When RuO4 adsorbed on amorphous SiO₂ with Si-bound CH₃ groups at an areal density of 4.1 nm⁻² (1.45 nm² of surface per supercell) is calculated with optB88-vdW//r²SCAN+rVV10 (remark: not checked against measurements; a lower, reacted state exists; one patch of a glass that a learned potential made; the slab may have a lower form), the molecular adsorption energy (negative if bound) is -0.65 eV.

When tetrakis(ethylmethylamido)hafnium adsorbed on a full inhibitor layer of acetylacetone (enol) (bound by Hacac → C5H7O2* + ½ H2; 2.7 per nm²) on pristine W(110) (1.48 nm² of surface per supercell) is calculated with rev-vdW-DF2//r²SCAN+rVV10 (remark: not checked against measurements), the molecular adsorption energy (negative if bound) is -0.75 eV.